DFT results

compound & system & method & remark & result \\
\hline
step in which adsorbed NH3 and adsorbed O react to give adsorbed NH2 and adsorbed OH on Co/Si-terminated CoSi(100) & - & harmonic transition-state theory on rev-vdW-DF2 & this method missed its lab check on barriers; a lower minimum lies just before the saddle & log10 of the forward rate constant in s⁻¹ (200 °C, per site at unit coverages) 4.9; log10 of the forward rate constant in s⁻¹ (300 °C, per site at unit coverages) 6.3; log10 of the forward rate constant in s⁻¹ (400 °C, per site at unit coverages) 7.3 \\
*BHF → *BF + *H over Ir(111) & - & harmonic transition-state theory on r2SCAN+rVV10//rev-vdW-DF2 & the same calculation in rev-vdW-DF2 missed its lab check on barriers; the saddle is mainly another motion than the bond's breaking & log10 of the forward rate constant in s⁻¹ (200 °C) 11.7; log10 of the forward rate constant in s⁻¹ (300 °C) 11.8; log10 of the forward rate constant in s⁻¹ (400 °C) 11.9; log10 of the backward rate constant in s⁻¹ (300 °C, per site at unit coverages) -1.7 \\
step Al(acac)I2_ads → AlI2_ads + acac_ads on the Al/Co-terminated CoAl(110) slab & acac: acetylacetonate & harmonic transition-state theory on rev-vdW-DF2 & this method missed its lab check on barriers; an adsorbate has partly split; the program warned about an electronic state; the barrier may be far too high, as the path may not begin at the reactant's lowest pose & log10 of the forward rate constant in s⁻¹ (200 °C) -4.6; log10 of the forward rate constant in s⁻¹ (300 °C) -1.8; log10 of the forward rate constant in s⁻¹ (400 °C) 0.1 \\
the reaction SiH2OC(CF3)(CHC(CF3)(O))* → hfac* + SiH2* on Rh(211) & hfac: hexafluoroacetylacetonate & harmonic transition-state theory on optB88-vdW//rev-vdW-DF2 & the same calculation in rev-vdW-DF2 missed its lab check on barriers; further bonds break past the saddle & log10 of the forward rate constant in s⁻¹ (200 °C) 11.3; log10 of the forward rate constant in s⁻¹ (300 °C) 11.5; log10 of the forward rate constant in s⁻¹ (400 °C) 11.7; log10 of the backward rate constant in s⁻¹ (300 °C, per site at unit coverages) 7.4 \\
the reaction CoO(acac)* → CoO* + acac* on Co(0001) & acac: acetylacetonate & harmonic transition-state theory on r2SCAN+rVV10//rev-vdW-DF2 & the same calculation in rev-vdW-DF2 missed its lab check on barriers; the saddle has no imaginary mode on a rigid slab & log10 of the forward rate constant in s⁻¹ (200 °C) 2.4; log10 of the forward rate constant in s⁻¹ (300 °C) 3.9; log10 of the forward rate constant in s⁻¹ (400 °C) 5.0; log10 of the backward rate constant in s⁻¹ (300 °C, per site at unit coverages) 6.7 \\
surface dissociation step Ti(NH)Cl* + * → Ti(NH)* + Cl* on N/Ti-terminated TiN(100) & - & harmonic transition-state theory on RPBE//rev-vdW-DF2 & - & log10 of the forward rate constant in s⁻¹ (200 °C) -2.6; log10 of the forward rate constant in s⁻¹ (300 °C) 0.1; log10 of the forward rate constant in s⁻¹ (400 °C) 2.0; log10 of the backward rate constant in s⁻¹ (300 °C, per site at unit coverages) 11.5 \\
reaction RuO(EtCp)* → Ru(EtCp)* + O* on Ru(10-15) & - & harmonic transition-state theory on optB88-vdW//rev-vdW-DF2 & the same calculation in rev-vdW-DF2 missed its lab check on barriers & log10 of the forward rate constant in s⁻¹ (200 °C) 9.3; log10 of the forward rate constant in s⁻¹ (300 °C) 10.0; log10 of the forward rate constant in s⁻¹ (400 °C) 10.5; log10 of the backward rate constant in s⁻¹ (300 °C, per site at unit coverages) 2.7 \\
CH2* → CH* + H* on the N-terminated ε-TaN(10-11) surface & - & harmonic transition-state theory on RPBE//rev-vdW-DF2 & - & log10 of the forward rate constant in s⁻¹ (200 °C) 9.6; log10 of the forward rate constant in s⁻¹ (300 °C) 10.1; log10 of the forward rate constant in s⁻¹ (400 °C) 10.5; log10 of the backward rate constant in s⁻¹ (300 °C, per site at unit coverages) 3.7 \\
Cl loss from SiClCH3* to give SiCH3* and Cl* on the Si-terminated (10-11) facet of hexagonal-phase MoSi2 & - & harmonic transition-state theory on rev-vdW-DF2 & this method missed its lab check on barriers; the saddle has no imaginary mode on a rigid slab; the surface itself rearranges & log10 of the forward rate constant in s⁻¹ (200 °C) 10.8; log10 of the forward rate constant in s⁻¹ (300 °C) 11.1; log10 of the forward rate constant in s⁻¹ (400 °C) 11.2; log10 of the backward rate constant in s⁻¹ (300 °C, per site at unit coverages) 6.8 \\
*SiHF3 → *SiF3 + *H on C54-TiSi2(111) (Si-terminated) & - & harmonic transition-state theory on r2SCAN+rVV10//rev-vdW-DF2 & the same calculation in rev-vdW-DF2 missed its lab check on barriers; a pose with a barely broken bond is lower; DFT didn't follow the whole path & log10 of the forward rate constant in s⁻¹ (200 °C) 9.2; log10 of the forward rate constant in s⁻¹ (300 °C) 9.5; log10 of the forward rate constant in s⁻¹ (400 °C) 9.7 \\
step Al(CH3)(ad) + H(ad) → CH4(ad) + Al(ad) on the Cu (111) facet & - & harmonic transition-state theory on optB88-vdW//rev-vdW-DF2 & the same calculation in rev-vdW-DF2 missed its lab check on barriers & log10 of the forward rate constant in s⁻¹ (200 °C, per site at unit coverages) -6.3; log10 of the forward rate constant in s⁻¹ (300 °C, per site at unit coverages) -3.0; log10 of the forward rate constant in s⁻¹ (400 °C, per site at unit coverages) -0.6; log10 of the backward rate constant in s⁻¹ (300 °C, per site at unit coverages) -0.8 \\
HI* + O* → OH* + I* on Al3Ti (110), Al-terminated surface & - & harmonic transition-state theory on rev-vdW-DF2 & this method missed its lab check on barriers & log10 of the forward rate constant in s⁻¹ (200 °C, per site at unit coverages) 12.8; log10 of the forward rate constant in s⁻¹ (300 °C, per site at unit coverages) 12.8; log10 of the forward rate constant in s⁻¹ (400 °C, per site at unit coverages) 12.8; log10 of the backward rate constant in s⁻¹ (300 °C, per site at unit coverages) 8.1 \\
Cl–H bond scission of HCl* to Cl* + H* over the Si termination of tetragonal WSi2(112) & - & harmonic transition-state theory on rev-vdW-DF2 & this method missed its lab check on barriers & log10 of the forward rate constant in s⁻¹ (200 °C) 10.3; log10 of the forward rate constant in s⁻¹ (300 °C) 10.5; log10 of the forward rate constant in s⁻¹ (400 °C) 10.7; log10 of the backward rate constant in s⁻¹ (300 °C, per site at unit coverages) -4.3; log10 of the reaction probability per collision from the gas (300 °C) -1.4 \\
loss of one H atom from adsorbed C2H2 to the surface, forming CHC* and H*, on Si-terminated Mo3Si(110) & - & harmonic transition-state theory on optB88-vdW//rev-vdW-DF2 & the same calculation in rev-vdW-DF2 missed its lab check on barriers & log10 of the forward rate constant in s⁻¹ (200 °C) 5.1; log10 of the forward rate constant in s⁻¹ (300 °C) 6.5; log10 of the forward rate constant in s⁻¹ (400 °C) 7.5; log10 of the backward rate constant in s⁻¹ (300 °C, per site at unit coverages) 11.2; log10 of the reaction probability per collision from the gas (300 °C) 0.0 \\
*SiH2 → *SiH + *H over W(110) & - & harmonic transition-state theory on RPBE//rev-vdW-DF2 & - & log10 of the forward rate constant in s⁻¹ (200 °C) 12.7; log10 of the forward rate constant in s⁻¹ (300 °C) 12.7; log10 of the forward rate constant in s⁻¹ (400 °C) 12.8; log10 of the backward rate constant in s⁻¹ (300 °C, per site at unit coverages) 9.3 \\
loss of one H atom from adsorbed NH2 to the surface, forming NH* and H*, on Al-terminated Al3Ta(110) & - & harmonic transition-state theory on r2SCAN+rVV10//rev-vdW-DF2 & the same calculation in rev-vdW-DF2 missed its lab check on barriers & log10 of the forward rate constant in s⁻¹ (200 °C) -1.4; log10 of the forward rate constant in s⁻¹ (300 °C) 1.1; log10 of the forward rate constant in s⁻¹ (400 °C) 2.9; log10 of the backward rate constant in s⁻¹ (300 °C, per site at unit coverages) 3.5 \\